crystal	symmetry	system	functional	remark	result
BaScAuS₃	Cmcm, orthorhombic	(110) facet, 11.3 Å film	DFT (PBEsol)	-	mean nearest-neighbour (NN) spacing 2.527 angstrom; height difference between the highest and lowest nuclei in the film 11.11 angstrom; minimum atomic pair distance r_min 2.309 angstrom
NbRh	P2/m, monoclinic	(001) facet, 11.3 Å film	DFT (PBEsol)	-	mean nearest-neighbour (NN) spacing 2.648 angstrom; height difference between the highest and lowest nuclei in the film 9.112 angstrom; minimum atomic pair distance r_min 2.626 angstrom
TaMo₃S₄Se₄	Pm, monoclinic	2D slab, 1 layer	r²SCAN+D3(BJ)	-	mean nearest-neighbour (NN) spacing 2.447 angstrom; distance between the outermost atomic planes 3.491 angstrom; lattice constant a 3.290 angstrom; b 11.37 angstrom
Tl₂SeI₄	I4/mmm, tetragonal	(101) facet, 11.7 Å film	HSE06 hybrid DFT	-	mean nearest-neighbour (NN) spacing 3.005 angstrom; height difference between the highest and lowest nuclei in the film 9.143 angstrom; minimum atomic pair distance r_min 2.742 angstrom
CuBr₂	C2/m, monoclinic	2D slab, 1 layer	rev-vdW-DF2	-	mean nearest-neighbour (NN) spacing 2.415 angstrom; distance between the outermost atomic planes 3.001 angstrom; lattice constant a 3.436 angstrom; b 7.214 angstrom
Mg4IrPtIn2	P-6m2	(11-20) surface, 6.9 Å film	r2SCAN meta-GGA	-	mean nearest-neighbour (NN) spacing 2.675 angstrom; height difference between the highest and lowest nuclei in the film 5.067 angstrom; minimum atomic pair distance r_min 2.583 angstrom
LiCaGaN₂	P2₁/c, monoclinic	(010) facet, 10.3 Å film	HSE06 hybrid DFT	-	mean nearest-neighbour (NN) spacing 2.038 angstrom; height difference between the highest and lowest nuclei in the film 8.833 angstrom; minimum atomic pair distance r_min 1.823 angstrom
Ti2NiAu	P4mm	(110) surface, 6.7 Å film	r2SCAN meta-GGA	-	mean nearest-neighbour (NN) spacing 2.520 angstrom; height difference between the highest and lowest nuclei in the film 4.589 angstrom; minimum atomic pair distance r_min 2.351 angstrom
LaNiGe₂	Pnma, orthorhombic	(110) facet, 9.0 Å film	r2SCAN meta-GGA	-	mean nearest-neighbour (NN) spacing 2.505 angstrom; height difference between the highest and lowest nuclei in the film 8.474 angstrom; minimum atomic pair distance r_min 2.334 angstrom
TaMo₃C₂N₂	P6̄m2, hexagonal	(112̄0) facet, 4.3 Å film	r2SCAN meta-GGA	-	mean nearest-neighbour (NN) spacing 2.056 angstrom; height difference between the highest and lowest nuclei in the film 2.784 angstrom; minimum atomic pair distance r_min 1.993 angstrom
LaCoPO	-	(100) film, about 10 Å thick, with Y for the outermost La	DFT (PBEsol)	-	mean nearest-neighbour (NN) spacing 2.171 angstrom; distance between the outermost atomic planes 8.045 angstrom; nearest-neighbour separation between a substitutional atom and the host film 2.164 angstrom
Lu2S2Te	Immm	(010) surface, 10.4 Å film	HSE06 hybrid DFT	-	mean nearest-neighbour (NN) spacing 2.680 angstrom; height difference between the highest and lowest nuclei in the film 8.930 angstrom; minimum atomic pair distance r_min 2.560 angstrom
CuO₂	R3̄m, rhombohedral	2D slab, 1 layer	r²SCAN+D3(BJ)	-	mean nearest-neighbour (NN) spacing 1.911 angstrom; distance between the outermost atomic planes 1.860 angstrom; lattice constant a 2.892 angstrom
Ti3Ga	-	(111) film, about 9 Å thick, with Au for the outermost Ga	DFT (PBEsol)	-	mean nearest-neighbour (NN) spacing 2.734 angstrom; distance between the outermost atomic planes 6.870 angstrom; nearest-neighbour separation between a substitutional atom and the host film 2.809 angstrom
KInS	Cmcm, orthorhombic	(001) facet, 9.0 Å film	r2SCAN meta-GGA	-	mean nearest-neighbour (NN) spacing 2.775 angstrom; height difference between the highest and lowest nuclei in the film 6.302 angstrom; minimum atomic pair distance r_min 2.597 angstrom
Pd₂B	Pnnm, orthorhombic	(110) facet, 10.4 Å film	r2SCAN meta-GGA	-	mean nearest-neighbour (NN) spacing 2.088 angstrom; height difference between the highest and lowest nuclei in the film 9.484 angstrom; minimum atomic pair distance r_min 2.044 angstrom
MnFe₂Ni	R3̄m, rhombohedral	(112̄0) facet, 6.1 Å film	DFT (PBEsol)	doubtful	mean nearest-neighbour (NN) spacing 2.402 angstrom; height difference between the highest and lowest nuclei in the film 5.009 angstrom; minimum atomic pair distance r_min 2.373 angstrom
LaZrTe3	C2/m	(001) surface, 9.4 Å film	r2SCAN meta-GGA	-	mean nearest-neighbour (NN) spacing 2.958 angstrom; height difference between the highest and lowest nuclei in the film 7.731 angstrom; minimum atomic pair distance r_min 2.838 angstrom
MoRh₄Pt₄	I4/mmm, tetragonal	(100) facet, 4.1 Å film	r2SCAN meta-GGA	-	mean nearest-neighbour (NN) spacing 2.612 angstrom; height difference between the highest and lowest nuclei in the film 2.710 angstrom; minimum atomic pair distance r_min 2.403 angstrom
CoNiSi₂	P2₁, monoclinic	(100) facet, 8.8 Å film	r2SCAN meta-GGA	-	mean nearest-neighbour (NN) spacing 2.250 angstrom; height difference between the highest and lowest nuclei in the film 7.824 angstrom; minimum atomic pair distance r_min 2.199 angstrom
HfFe₄Ge₆	I4̄2m, tetragonal	(001) facet, 8.6 Å film	r2SCAN meta-GGA	-	mean nearest-neighbour (NN) spacing 2.382 angstrom; height difference between the highest and lowest nuclei in the film 7.730 angstrom; minimum atomic pair distance r_min 2.260 angstrom
CoPt2	I4/mmm	(100) surface, 4.0 Å film	r2SCAN meta-GGA	-	mean nearest-neighbour (NN) spacing 2.524 angstrom; height difference between the highest and lowest nuclei in the film 2.625 angstrom; minimum atomic pair distance r_min 2.285 angstrom
InTiF₅	Imm2, orthorhombic	(010) facet, 8.9 Å film	DFT (PBEsol)	-	mean nearest-neighbour (NN) spacing 1.916 angstrom; height difference between the highest and lowest nuclei in the film 7.434 angstrom; minimum atomic pair distance r_min 1.769 angstrom
Hf₂Zr₇	P6̄2m, hexagonal	(101̄0) facet, 7.5 Å film	r2SCAN meta-GGA	-	mean nearest-neighbour (NN) spacing 3.009 angstrom; height difference between the highest and lowest nuclei in the film 5.044 angstrom; minimum atomic pair distance r_min 2.977 angstrom